Compound  Symmetry  System  Method  Remark  Result
lanthanum magnesium niobium oxide (La2MgNbO6)  P21/c  interstitial Li (Li_i)  r2SCAN meta-GGA  -  binding energy of one added Li atom -1.55 eV; voltage for one added Li atom -1.55 V; volume that one added Li atom takes up 10.3 Å³; change of the cell's net moment with one Li atom added -1 μB
C2 Cs1 N5  C2/c  interstitial Li (Li_i)  r2SCAN meta-GGA  -  binding energy of one added Li atom 0.04 eV; voltage for one added Li atom 0.04 V; volume that one added Li atom takes up 5.0 Å³; change of the cell's net moment with one Li atom added 1 μB
ordered CdTe0.5Se0.5  P-4m2  interstitial Li (Li_i)  r²SCAN+rVV10  -  binding energy of one added Li atom 0.41 eV; voltage for one added Li atom 0.41 V; volume that one added Li atom takes up 18.4 Å³; change of the cell's net moment with one Li atom added 0.00 μB
nickel gallium boride (Ni9GaB8)  Cmcm  interstitial Li (Li_i)  r2SCAN meta-GGA  -  binding energy of one added Li atom -1.79 eV; voltage for one added Li atom -1.79 V; volume that one added Li atom takes up 9.6 Å³; change of the cell's net moment with one Li atom added 0.00 μB
Cd4ZnO5  R3m  interstitial Li  r2SCAN meta-GGA  may include the filling of a band  binding energy of one added Li atom 2.43 eV; voltage for one added Li atom 2.43 V
hafnium zirconium nitride (Hf12ZrN7)  R-3  interstitial Li (Li_i)  r2SCAN meta-GGA  -  binding energy of one added Li atom -2.97 eV; voltage for one added Li atom -2.97 V; volume that one added Li atom takes up 11.1 Å³; change of the cell's net moment with one Li atom added 0.00 μB
magnesium mercury cadmium telluride (MgHg2Cd2Te5)  I-4m2  interstitial Li (Li_i)  r²SCAN+rVV10  may include the filling of a band  binding energy of one added Li atom 0.50 eV; voltage for one added Li atom 0.50 V
intermetallic La2AgIn8  P4/mmm  interstitial Li (Li_i)  r2SCAN meta-GGA  -  binding energy of one added Li atom 0.53 eV; voltage for one added Li atom 0.53 V; volume that one added Li atom takes up 13.9 Å³; change of the cell's net moment with one Li atom added 0.00 μB
CeMn2Ge4O12  P4/nbm  interstitial Li  r2SCAN meta-GGA  -  binding energy of one added Li atom 2.55 eV; voltage for one added Li atom 2.55 V; volume that one added Li atom takes up 5.9 Å³; change of the cell's net moment with one Li atom added 1 μB
La2NiO4  Cmce  interstitial Li  r²SCAN+U  with the framework broken  binding energy of one added Li atom -1.62 eV
ordered Mg0.75Zn0.25Te  P-43m  interstitial Li (Li_i)  r²SCAN+rVV10  with one Zn atom pushed out of its site, with the framework broken  binding energy of one added Li atom -0.40 eV
NiAs-type aluminum phosphide  P63/mmc  interstitial Li (Li_i)  r2SCAN meta-GGA  -  binding energy of one added Li atom 0.16 eV; voltage for one added Li atom 0.16 V; volume that one added Li atom takes up 10.2 Å³; change of the cell's net moment with one Li atom added 0.00 μB